Computed values

At the MACE-MPA-0+D3(BJ) (machine-learned potential) level, Zr3Si3N8 (space group Pm) shows a lowest Γ-point phonon frequency excluding acoustic modes (imaginary reported as negative) of 55.19 cm⁻¹.

At the PBE+D3(BJ) level, Zn2NCl (space group P3m1) (-1% biaxial strain in the (0001) plane) (remark: without LO-TO splitting) shows a maximum zone-center phonon frequency (no LO-TO splitting) of 588 cm⁻¹.